DFT results

| Formula | Space group | Case | Theory | Remark | Result |
|---|---|---|---|---|---|
| MoSi2 (molybdenum silicide) | No. 139 | substitutional Zr on the Mo site | PBEsol + defect scattering theory | not checked against measurements; only the initial slope, as a whole at.% may add far less; may not be converged with the cell's size | direction-averaged residual resistivity per atomic percent in the dilute limit 84.4 μΩ cm per at.% |
| amorphous In_5Ge_1O_x | - | - | DFT-r2SCAN | a learned potential made the glass; not checked against measurements | share of O atoms that are 2-coordinate 2 %; share of O atoms that are 3-coordinate 58 %; share of O atoms that are 4-coordinate 40 %; share of O atoms that are 5-coordinate 0 % |